First-principles data

ordered Mg0.25Cd0.5Hg0.25S0.25Te0.75 (Pm, No. 6) by r2SCAN → calculated energy band gap 0.36 eV
LuNiSi (I41md) by PBEsol → second-order elastic constant C33 213.8 GPa, second-order elastic constant C44 53.58 GPa, polycrystalline Poisson's ratio ν (Hill average) 0.319, speed of sound (longitudinal, polycrystalline) 4.722 km s⁻¹, S-wave velocity of the polycrystalline material 2.433 km s⁻¹, Debye temperature derived from elastic moduli 317.1 K
CoCu2Sn4 (C2/m) by LDA → calculated energy band gap 0.00 eV
MoPd (Pmma, No. 51), +4.5% biaxial strain parallel to (100) by r2SCAN → density of states within about 0.2 eV of the Fermi energy 0.812 states/eV per atom, mean carrier speed at the Fermi energy 3.598 10⁵ m/s, energy relative to the unstrained structure 73.46 meV atom⁻¹, mean biaxial stress (tension positive) 15.36 GPa
ordered Si0.375Ge0.625 (R3m, No. 160), -1.5% biaxial strain parallel to (0001) by GFN1-xTB (tight binding) → energy relative to the unstrained structure 5.364 meV atom⁻¹, mean biaxial stress (tension positive) -2.501 GPa
CuCr2Se4 (Fd-3m, No. 227), -2.25% strain along the [111] axis, no transverse cell relaxation by PBEsol → nearest-neighbor distance averaged over all atoms 2.362 Å, minimum first-shell coordination distance d_min of Cr 2.466 Å, maximum first-shell Cr–neighbour separation r_max 2.470 Å
HfCo4Ge6 (I-42m, No. 121) by r2SCAN → lattice constant a 6.138 Å, lattice parameter c 8.524 Å, theoretical density 8.791 g/cm^3, nearest-neighbor distance averaged over all atoms 2.339 Å
Ru13Sn3 (Pm-3m, No. 221) by PBEsol → E_form 0.41 eV per atom
K2CdSnI6 (R3, No. 146), -1% biaxial strain parallel to (0001) by HSE06 → electron band mass 0.34 m_0
ZrPt6Ag (P4/mmm, No. 123), (001) in-plane biaxial strain of +2.4%, no out-of-plane cell relaxation by r2SCAN → nearest-neighbor distance averaged over all atoms 2.853 Å, minimum first-shell coordination distance d_min of Pt 2.844 Å, maximum first-shell Pt–neighbour separation r_max 2.896 Å
SrLa2HfO6 (R-3, No. 148) by r2SCAN → bulk modulus B 102 GPa
YMnC2 (Cmcm), spins up-up-down-down by PBEsol → density of states within about 0.4 eV of the Fermi energy 0.547 states/eV per atom, maximum local spin moment 1.165 μ_B, E − E(FM start) 51.93 meV per Mn atom
Ni3Sn (Pmmn, No. 59) by rSCAN → density of states within about 0.2 eV of the Fermi energy 0.608 states/eV per atom
Co5NiCu (I4mm, No. 107) by PBEsol → E_form 0.06 eV per atom
Ir7Hg (Fm-3m, No. 225), at the lattice parameters of Ir7In by PBEsol → G_Hill 168.6 GPa, aggregate Young's modulus Y (VRH) 435.8 GPa, second-order elastic constant C11 514.4 GPa, second-order elastic constant C12 267.7 GPa, second-order elastic constant C44 207.8 GPa, polycrystalline Poisson's ratio ν (Hill average) 0.292
ordered Ba0.5Sr0.5Zn2O3 (C2/m, No. 12) by PBEsol → avg. NN distance at the Zn site (6 neighbors) 2.278 Å